Simulation summary

HgZn4S4Te (R3m, No. 160); DFT-PBEsol; lowest optical phonon at the zone centre (negative if imaginary) 26.69 cm⁻¹
Hf-Nb-Al compound HfNbAl4 (F-43m, No. 216); PET-MAD-S 1.6 (machine-learned potential); volume 16 Å³ per atom